[Pb(NH3)3(H2O)2]²⁺ + NH3 ⇌ [Pb(NH3)4(H2O)]²⁺ + H2O in water by ωB97M-V/C-PCM//B3LYP-D4 with no outer waters (remark: the same calculation in ωB97M-V/SMD missed its lab check) -> log10 K_assoc at T = 25 °C 0.7
aqueous complexation of [Bi(H2O)8]³⁺ with the dianion C4H4O6²⁻ yielding [Bi(C4H4O6)(H2O)5]⁺ plus 3 H2O, ligand, in any protonation state: L-tartrate by ωB97M-V/SMD//B3LYP-D4 with no outer waters (remark: this method missed its lab check; the method's mean absolute error on like measurements is 8.1 log units) -> log10 K_assoc at T = 25 °C 17.2, Δ_rG° at 25 °C -98.3 kJ/mol
[Zn(H2O)6]²⁺ + C3H4N2 ⇌ [Zn(C3H4N2)(H2O)5]²⁺ + H2O in water, ligand, in any protonation state: pyrazole by PBE0-D3(BJ)/SMD//B3LYP-D4 with no outer waters (remark: the same calculation in ωB97M-V/SMD missed its lab check; the method's mean absolute error on like measurements is 8.8 log units) -> log10 K_assoc at T = 25 °C 2.3
the aqueous equilibrium [Al(C3H2O4)(H2O)4]⁺ + C3H2O4²⁻ ⇌ [Al(C3H2O4)2(H2O)2]⁻ + 2 H2O, ligand, in any protonation state: malonate by PBE0-D3(BJ)/SMD//B3LYP-D4 with no outer waters (remark: the same calculation in ωB97M-V/SMD missed its lab check; the method's mean absolute error on like measurements is 8.8 log units) -> log10 K_assoc at T = 25 °C 19.8